## Mg3ZnTe4 (P-43m, cubic), temperature: 300
Boltzmann equation in PET-MAD, on a structure that the potential relaxed and DFT didn't results
proportion of heat-carrying phonon scattering due to 4-phonon interactions at room temperature (Peierls-Boltzmann equation, machine-learning force field): 18.1 %
MFP below which phonons contribute 50% of κ_lat at room temperature (ML potential, BTE): 205.9 nm
MLIP lattice thermal conductivity in the a direction at room temperature from the phonon BTE: 12.82 W/m-K
BTE-calculated LTC along the b axis at room temperature using a machine-learning force field (MLFF): 12.82 W/m-K
c-axis κ_lat at room temperature from Boltzmann transport with a machine-learned force field: 12.82 W/m-K